DFT results

tetragonal PdSi in No. 129, (001) slab, d_slab = 5.0 Å; DFT-PBEsol; work function 4.5 eV
HfS2, Sb substituting for S in a sheet, 12.5% Sb; LAK (remark: doubtful); work function 5.6 eV
WVN2 in P-3m1, (10-10) surface, 4.9 Å film; WC; work function 4.6 eV
orthorhombic WMo in No. 74, (010) slab, d_slab = 6.7 Å; DFT-PBEsol; work function 4.9 eV
orthorhombic HfW2TiO8 in No. 65, (010) slab, d_slab = 10.3 Å; revPBE; work function 4.5 eV
monoclinic Zr3Ti2VC6 in No. 12, (010) slab, d_slab = 4.8 Å; DFT (r2SCAN); work function 3.5 eV
hexagonal Ag3Cd in No. 194, (0001) slab, d_slab = 7.1 Å; DFT-PBE; work function 4.3 eV
CoNiSi4 in R-3m, (11-20) surface, 7.6 Å film; DFT-PBE; work function 4.9 eV
monoclinic Zr3Ti2C5 in No. 12, (010) slab, d_slab = 6.9 Å; DFT-PBE; work function 4.0 eV
NbWTe2S2, 2D form; DFT (r2SCAN); work function 5.0 eV
LuTlPI, S substituting for I in a sheet, 25% S; hybrid DFT (HSE06) (remark: doubtful); work function 5.7 eV
orthorhombic Ta2NbC3 in No. 71, (001) slab, d_slab = 9.5 Å; DFT-PBE; work function 4.0 eV